Computed values

m-HfO₂, Mg_Hf defect, in its lowest form at each charge / DD-r2SCAN (remark: not checked against measurements) / lowest principal elastic dipole moment at charge 0 (positive sign: defect expands the lattice): -6.0 eV / intermediate principal elastic dipole component, charge 0 (sign convention: positive = expansive): -0.8 eV / maximum eigenvalue of the elastic dipole tensor P_ij for q = 0 (positive = expansive): 5.8 eV
3C-SiC in F-43m, N on C's site next to interstitial H, in its lowest form at each charge / r2SCAN (remark: not checked against measurements) / lowest principal elastic dipole moment at charge 0 (positive sign: defect expands the lattice): -2.3 eV / intermediate principal elastic dipole component, charge 0 (sign convention: positive = expansive): -0.1 eV / maximum eigenvalue of the elastic dipole tensor P_ij for q = 0 (positive = expansive): 0.7 eV